With r2SCAN+D3(BJ), we obtain for a 2D form of triclinic NbSe2IBr (P-1) (2L) a mean nearest-neighbour distance of 2.585 Å, a geometric thickness (center to center of the outermost atoms) of 11.20 Å and a mean layer spacing of 6.833 Å. Calculations on the (110) facet of cubic ordered W0.25Mo0.75 (Fm-3m) (slab thickness = 8.9 Å) with MS1 yield a WF of 4.6 eV. Calculations on the (110) facet of orthorhombic ordered Cd0.5Zn0.5S (Pmc2_1) (slab thickness = 10.2 Å) with r2SCAN+D3(BJ)-ATM yield a surface energy σ of 0.5 J/m^2. With DFT-PBEsol, we obtain for Pt substituting for Ni (PtNi) in tetragonal NiAgAl2 intermetallic (P4/mmm) (site fraction 1/8) a DOS within ~0.4 eV of E_F of 0.276 states/eV per atom. Calculations on Hf substituting for Sc (HfSc) in tetragonal scandium niobium arsenide (ScNbAs) (P4/nmm) (site fraction 1/8) with DFT-HSE06 yield a DOS within ~0.4 eV of E_F of 0.367 states/eV per atom. Calculations on Au (Fm-3m) with vdW-DF2 yield a DOS within ~0.4 eV of E_F of 0.286 states/eV per atom. Calculations on Pd substituting for Ti (PdTi) in cubic strontium titanate (site fraction 1/8) with DFT-HSE06 (remark: doubtful: it includes the strain energy of another functional's geometry) yield a ΔE_sub of 9.3 eV. With rev-vdW-DF2, we obtain for a 2D form of tetragonal lead zinc oxide (PbZnO2) (P4mm) (1-layer slab) an E_f of -1.2 eV per atom. Calculations on rhombohedral tantalum chromium carbide (Ta4Cr3C7) (R3) with PBEsol+DMFT yield a largest local d moment surviving at long times in the paramagnet of 1.743 Bohr magnetons and a largest instantaneous d-electron local moment of 2.478 Bohr magnetons. With DFT-HSE06, we obtain for the (10-10) facet of rhombohedral ordered PbSnS1.5Se0.5 (R-3m) (slab thickness = 3.6 Å) an EA of 3.9 eV. With r2SCAN+rVV10, we obtain for tetragonal Zr4CoPd intermetallic (P4/mcc) an E_f of -0.3 eV per atom. With HSEsol, we obtain for a neutral In vacancy (VIn) in tetragonal Hf9In2Al intermetallic (P4/mmm) (24-atom simulation cell) a DOS within ~0.4 eV of E_F of 0.706 states/eV per atom.